DFT results

At the DFT (r2SCAN) level, RbVMoO6 in P1 shows a magnetic moment of 0.00 μB per atom.
According to optB86b-vdW, Na3AgBr4 in Pm-3m has a magnetic moment of 0.00 μB per atom.
At the rev-vdW-DF2 level, GaSe in P-6m2 shows a magnetic moment of 0.00 μB per atom.
At the hybrid DFT (HSE06) level, RbNbO2 in P63/mmc shows a magnetic moment of 0.00 μB per atom.
At the r²SCAN+rVV10 level, RbCuSe in P6_3/mmc shows a magnetic moment of 0.00 μB per atom.
At the DFT (r2SCAN) level, Ca3Y6Cu5Si5 in Amm2 (remark: the magnetic order is undecided) shows a magnetic moment of 0.01 μB per atom.
At the DFT (r2SCAN) level, KBa2Nb3O10 in Cmcm shows a magnetic moment of 0.00 μB per atom.
According to r²SCAN+rVV10, KBrCl2 in Pa-3 has a magnetic moment of 0.00 μB per atom.
According to r²SCAN+rVV10, AgNbBr6 in R-3 has a magnetic moment of 0.00 μB per atom.
At the r²SCAN+rVV10 level, PbPtF8 in P-1 shows a magnetic moment of 0.00 μB per atom.
According to hybrid DFT (HSE06), Li2CuAlSb2 in P-4m2 has a magnetic moment of 0.00 μB per atom.
At the DFT (r2SCAN) level, Ac2BiI in R-3m shows a magnetic moment of 0.00 μB per atom.